Q: What does r2SCAN+rVV10 give for a short-circuited W(110)/Hf$_{0.5}$Zr$_{0.5}$O$_2$(001)/W(110) capacitor with a polar Pca2_1 film (8 cation planes thick, ordered alloy, bcc W strained to fit the film, abrupt single-domain model, polarization counted from cubic fluorite, with 1/2 O added and 1/2 H added for each outermost cation at its top interface, at the bottom electrode) (remark: this method missed its lab check; includes any change in the interface's bonding)?
A: The Φ$_n$(P away from electrode) − Φ$_n$(P toward electrode) is -0.50 eV and the eff. screening length is -0.038 angstrom.

Q: What does PBEsol on r2SCAN+rVV10 geometries give for a wurtzite Al$_{0.67}$Sc$_{0.33}$N(0001) thin-film capacitor with its top and bottom Mo(110) electrodes shorted together (8 cation planes thick, ordered alloy with zigzag chains of the rarer cation, bcc Mo strained to fit the film, abrupt single-domain model, with 1/3 N removed and 1/3 O added for each outermost cation at its top interface, polarized away from the top interface) (remark: not checked against measurements)?
A: The internal electric field along the film normal (positive along the polarization) is 2.0 MV/cm.

Task: estimate the r2SCAN molecular dynamics result for one impact of a neutral 5 eV F atom on Br-passivated 2×1 Si(100) surface with each dimer atom capped by a single Br (normal incidence, b(Br) = 0.93 Å and b(Si) = 0.70 Å, with Br 2.1 Å above the top and Si at it, T$_s$ = 0 K, depth counted from the highest atom of the host, positive below) (remark: one trajectory, not a mean).
Answer: slab KE at t = 48.7 fs 1.79 eV, slab KE at t = 58.9 fs 1.70 eV, slab KE at t = 79.7 fs 1.47 eV, slab KE at t = 96.3 fs 2.47 eV, slab KE at t = 110.6 fs 2.60 eV and slab KE at t = 138.8 fs 2.04 eV

Q: What does PBEsol on rescaled r2SCAN geometries give for a free-standing [110] nanowire (d = 1.54 nm) of Ta (#229) (48 atoms/cell) (remark: functionals differ widely on its moments)?
A: The maximum atomic magnetic moment is 0.00 Bohr magnetons.

Task: estimate the HSE06 on r2SCAN geometries result for As-site O at the As-core Frank partial dislocation of vacancy character in GaAs (#216) (partial with b = 1/3⟨111⟩ bounding a (111) stacking fault, ξ ∥ ⟨110⟩, lowest-energy core of those found, 1 defect per 16.0 Å of line length) (remark: not checked against measurements).
Answer: ground-state charge of the core-segregated defect with E$_F$ at the middle of the band gap 1 e, most stable charge state in the bulk with the Fermi level at mid-gap 1 e and charge transition level ε(+1/-1) in the bulk, relative to the VBM 0.97 eV

Task: estimate the rev-vdW-DF2 result for an isolated Pb adatom on a 1T-ZrS$_2$ monolayer (remark: the same calculation in r2SCAN+rVV10 missed its lab check on metal adatoms).
Answer: adatom binding energy relative to the free atom (negative = bound) -2.677 eV

Task: estimate the DFT-r2SCAN result for a pair made of Si-site C and Si-site Hf (CSi–HfSi) in beta-Si$_3$N$_4$ (spin state with total moment 1 μB for defect charge -1 and 0 μB for defect charge -2) (remark: it has rearranged away from the named sites; one vibration describes it poorly; from an extrapolated curve; such values missed their lab check).
Answer: Huang–Rhys factor on the q = -1 potential energy surface, starting from the q = -2 structure 38

Task: estimate the r2SCAN+rVV10 result for a T-phase (P4mm) PbZr$_{0.5}$Ti$_{0.5}$O$_3$ (001) layer between two grounded Al (001) contacts (16 cation planes thick, ending in (Zr,Ti)O2 below and PbO above, ordered alloy, fcc Al strained to fit the film, abrupt single-domain model, polarized toward the top interface) (remark: not checked against measurements; an electrode reconstructed).
Answer: ε$_{zz}$ at the film center (relative to bulk at the same in-plane lattice) 0.9 %

Q: What does DFT-r2SCAN give for a substrate-free layer, 1.17 nm thick, parallel to the (001) plane of TaAs (#109) (asymmetric slab of 8 atomic layers, ordered H adlayer (8.4 atoms/nm²) on the Ta-terminated top surface) (remark: not checked against measurements; for the clean film: magnetic here, unlike the bulk, perhaps spuriously)?
A: The energy of adsorption per hydrogen atom from 1/2 H$_2$, negative when bound, neglecting zero-point vibrations is -0.95 eV.

Q: What does RPBE on r2SCAN+rVV10 geometries give for a polar Pca2_1 Hf$_{0.5}$Zr$_{0.5}$O$_2$(001) slab between the Ti faces of two TiN(111) electrodes shorted together (8 cation planes thick, ordered alloy, rock-salt TiN strained to fit the film, abrupt single-domain model, polarization counted from cubic fluorite, polarized from bottom to top, with one added H atom between cation planes 1 and 2 from the bottom, one per 79 Å², neutral cell) (remark: not checked against measurements; the defect may be spread over several sites; the film became distorted at an interface)?
A: The formation energy of the added H, relative to H$_2$ at 0 K, uncorrected is 0.25 eV.

Task: estimate the r2SCAN ΔSCF on r2SCAN+rVV10 geometries result for a C atom (in C8H25HfN4; bonded to 3 H and N; one of 8 alike) of reacted Hf(NMe2)4 (turned into C8H25HfN4 (with H from the slab, on In and O)) on hydroxylated bixbyite In2O3(111), with 3.4 bridging OH per nm² (coverage 0.56 per nm²) (remark: not checked against measurements; other products may be lower).
Answer: core-level C 1s binding-energy shift relative to C bonded to 3 H and N in gaseous Hf(NMe2)4, a mean over 8 such atoms -1.10 eV, initial-state part of the C 1s shift relative to C bonded to 3 H and N in gaseous Hf(NMe2)4, a mean over 8 such atoms -0.19 eV and C 1s core-level shift, final-state (screening) term, referenced to the average over 8 C bound to 3 H and N in gaseous TDMAH -0.91 eV

Q: What does DFT-r2SCAN give for an interstitial Ti atom (Ti$_{\mathrm{i}}$) in zinc-blende BAs (in the lowest-energy configuration along its migration path) (remark: not checked against measurements)?
A: The lowest principal elastic dipole moment at charge 0 (positive sign: defect expands the lattice) is 12.3 eV, the median of the three elastic dipole tensor eigenvalues for the defect with charge 0 (positive when the crystal tends to expand) is 15.3 eV and the P$_1$ in the 0 charge state (elastic dipole principal values ordered P$_1$ ≥ P$_2$ ≥ P$_3$, positive for dilatation of the crystal) is 15.3 eV.

Task: estimate the rev-vdW-DF2 result for the band of the O-H stretch of hydrogen-bonded OH bonded to Si (the lower in wavenumber of 2 such; one mode per cell) at the reacting site before the step O-H* + SiMe3(OEt) → O-SiMe2(OEt)* + CH4 on a-SiO$_2$ terminated by OH at an areal density of 4.1 nm⁻² (computational cell 1.5 nm² in area) (remark: not checked against measurements; one small patch, and a learned potential made the glass).
Answer: infrared intensity per cell for polarization perpendicular to the surface 0.0 km/mol

Q: What does DFT-r2SCAN give for a pair made of an interstitial H atom and an interstitial H atom (H$_{\mathrm{i}}$–H$_{\mathrm{i}}$) in zinc-blende ZnSe (in the q = 0 charge state)?
A: The mean Bader charge on 4 Zn atoms at 2.5 Å from the defect centre is 0.81 e, the mean Bader charge on 6 Se atoms at 2.9 Å from the defect centre is -0.79 e, the mean Bader charge on 6 Zn atoms at 4.7 Å from the defect centre is 0.80 e and the mean Bader charge on 2 Se atoms at 4.9 Å from the defect centre is -0.80 e.

Q: What does optB88-vdW on rev-vdW-DF2 geometries give for an ordered monolayer of the amine C10H6F17N (R-NH2 → RNH2*, R = 1H,1H,2H,2H-perfluorodecyl) on clean α-Al$_2$O$_3$(1$\bar{1}$02) surface (remark: not checked against measurements; a small difference, which magnifies errors)?
A: The incremental reaction energy per added molecule (2.05 → 2.74 nm⁻², negative if exothermic) is -2.8 eV and the incremental reaction energy per added molecule (2.74 → 3.08 nm⁻², negative if exothermic) is -2.8 eV.

Task: estimate the DD-PBE0 on HSE06 geometries result for a pair made of Hf-site Si and Hf-site Sn (SiHf–SnHf) in monoclinic HfO$_2$ (#14) (charge -1, spin 1/2, about C1 symmetry, nucleus: Hf with 7 O at 2.05 to 2.26 Å, 4.02 Å from the atom with the most spin) (remark: this charge is never the stable one; the isotropic part lacks core polarization).
Answer: Hf-177 isotropic HFCC 10.3 MHz and dipolar ¹⁷⁷Hf hyperfine coupling constant T (A∥ = a$_{iso}$ + 2T) 1.21 MHz